Calculated properties

Experimentally, unstrained C (diamond, Fd-3m) has an electronic permittivity of 5.7 (square of refractive index) and a refractive index of 2.42 (visible light). Experimentally, unstrained C (graphite, P63/mmc) has a size of the birefringence of 0.5 (single crystal). Calculations on C (space group Fd-3m) (+2.4% uniaxial strain along [111], other dimensions held) with r²SCAN+D4 yield a lowest optical phonon at the zone centre (negative if imaginary) of 1255 cm⁻¹, a mean electronic relative permittivity of 5.828, a long-wavelength refractive index (mean over directions) of 2.414 and a birefringence (extraordinary less ordinary index) of 0.069.
Calculations on tetragonal At3Ga2 (space group I41/amd) ((110)-plane biaxial strain: -1.5%) with DFT (LDA) yield a lowest optical phonon at the zone centre (negative if imaginary) of -35.42 cm⁻¹.